Computed values

formula & symmetry & case & functional & remark & energy barrier to diffusion parallel to the (001) plane uncorrected for zero-point vibrations [eV] & activation energy for migration in the (001) plane including r2SCAN zero-point energy [eV] \\
\hline
hexagonal Ti (titanium) & #194 & Ar$_{\mathrm{i}}$ migration & r²SCAN+rVV10 on rescaled r²SCAN geometries & not checked against measurements & 0.96 & 0.94 \\